Simulation summary

formula  space group  functional  energy spacing of the two uppermost valence bands [eV]
C₁₀H₁₂O₄N₂  P1̄, triclinic  r²SCAN+rVV10  0.40
Ca2SiS4  Fddd  DFT (r2SCAN)  0.28
Tm₃Au₃Sb₄  I4̄3d, cubic  DFT (r2SCAN)  0.00
Ba₂LaNbO₆  Pn3̄, cubic  DFT (r2SCAN)  0.00
RaAl(BO3)F2  P-62c  DFT (r2SCAN)  0.00
Sm3Si2O8Cl  Pnma  DFT (r2SCAN)  0.00
Cu₂CdF₈  I422, tetragonal  DFT (r2SCAN)  0.01
Zr₂N₂Se  P3̄m1, trigonal  DFT (r2SCAN)  0.25